With r2SCAN, we obtain for ZrFeCo (space group Imma, no. 74) an electronic DOS at the Fermi energy of 0.73 per eV per atom. Calculations on Na2UNbO6 (space group P4mm, no. 99) with r²SCAN+U yield an average volume of sodium atoms by Bader partitioning of 9.6 Å³, an average volume of uranium atoms by Bader partitioning of 15.4 Å³, an average volume of niobium atoms by Bader partitioning of 9.4 Å³ and an average volume of oxygen atoms by Bader partitioning of 16.3 Å³. With r2SCAN, we obtain for Pr3Cu4Sn4 (space group Immm) a R(450 nm) of 49 %, a R(550 nm) of 48 %, a R(633 nm) of 47 % and a R(650 nm) of 47 %. With r²SCAN+rVV10, we obtain for Rb3PbPu3S8 (space group R-3m) a Pu–S nearest-neighbor distance of 2.72 Å, a Pb–S nearest-neighbor distance of 2.93 Å and a Rb–S nearest-neighbor distance of 3.32 Å.